Task: estimate the DFT-PBEsol result for Ag₂Al₂Se₃S in C2, No. 5.
Answer: mh* (harmonic average over directions) 0.405 m_0, G_Hill 17.90 GPa, VRH Young's modulus 48.46 GPa, largest normal-mode wavenumber at the simulation cell's Brillouin-zone center 410.5 cm-1, excess enthalpy over a mechanical mixture of I-42d AgAlSe₂ and I-42d AgAlS₂ 2.482 meV per atom and Poisson's ratio (Voigt–Reuss–Hill average) 0.354

Q: What does DFT (LDA) give for Cs₂KAt₃ in P-3m1, No. 164?
A: The mh* (harmonic average over directions) is 0.883 m_0, the G_Hill is 5.79 GPa, the VRH Young's modulus is 15.15 GPa, the C11 is 20.55 GPa and the C12 is 7.21 GPa.

Task: estimate the DFT-PBEsol result for Zn₂Ga₃AlO₈ in R-3m, No. 166.
Answer: mh* (harmonic average over directions) 1.876 m_0, G_Hill 86.82 GPa, VRH Young's modulus 226.1 GPa, C11 329.0 GPa and C12 137.2 GPa

Task: estimate the DFT-HSE06 result for KLi5F6 in C2/m (remark: doubtful).
Answer: mh* (harmonic average over directions) 4.065 m_0

Task: estimate the rVV10 result for AlGaTe₃ in Cmc2₁, No. 36.
Answer: mh* (harmonic average over directions) 0.467 m_0, G_Hill 12.56 GPa, VRH Young's modulus 33.17 GPa and Poisson's ratio (Voigt–Reuss–Hill average) 0.320

Task: estimate the DFT (LDA) result for LuScCCl₂ in P2/m, No. 10.
Answer: mh* (harmonic average over directions) 0.762 m_0

Task: estimate the DFT-PBEsol result for Bi₂AlGaO₆ in Cm, No. 8.
Answer: mh* (harmonic average over directions) 0.708 m_0 and largest normal-mode wavenumber at the simulation cell's Brillouin-zone center 726.0 cm-1

Q: What does DFT-PBEsol give for MgGa₂SnN₄ in Pmm2, No. 25 (remark: doubtful)?
A: The mh* (harmonic average over directions) is 1.208 m_0.

Task: estimate the DFT-r2SCAN result for Fr₂KBiH₂F₄ in I4/mmm, No. 139.
Answer: mh* (harmonic average over directions) 0.990 m_0

Task: estimate the DFT-r2SCAN result for MgZnSi2Sb4 in I-4.
Answer: mh* (harmonic average over directions) 0.147 m_0

Task: estimate the MS-B86bl result for Cu₃VO₃Te in R3m, No. 160.
Answer: mh* (harmonic average over directions) 1.760 m_0

Q: What does mBJ give for BeHgGeSe₄ in I-4, No. 82?
A: The mh* (harmonic average over directions) is 0.383 m_0.

Task: estimate the rev-vdW-DF2 result for BaAu₂SiSe₂Te₂ in C2, No. 5.
Answer: mh* (harmonic average over directions) 0.556 m_0

Task: estimate the DFT-PBEsol result for BaO₃ in Aea2, No. 41.
Answer: mh* (harmonic average over directions) 2.307 m_0, G_Hill 17.74 GPa, VRH Young's modulus 47.84 GPa, Poisson's ratio (Voigt–Reuss–Hill average) 0.349 and longitudinal sound velocity vl (polycrystalline) 4.029 km/s

Task: estimate the v2-sregTM result for Au2CdSiSeS2Te in Cm.
Answer: mh* (harmonic average over directions) 0.413 m_0

Q: What does DFT-PBEsol give for Cu₂SiSTeSe in P2₁, No. 4?
A: The mh* (harmonic average over directions) is 0.548 m_0, the G_Hill is 30.88 GPa, the VRH Young's modulus is 81.37 GPa, the Poisson's ratio (Voigt–Reuss–Hill average) is 0.318 and the longitudinal sound velocity vl (polycrystalline) is 4.673 km/s.